Calculated properties

Crystal, Space group, Method, Result
silver nickel cobalt oxide AgNiCoO4, "P2/c, No. 13", DFT-HSE06, calculated E_gap 1.88 eV
rubidium sodium niobium selenide RbNaNb2Se4, "R3m, No. 160", "HSE06 with spin-orbit coupling where it matters, at 300 K", electron density-of-states effective mass (HSE06) 3.33 m_0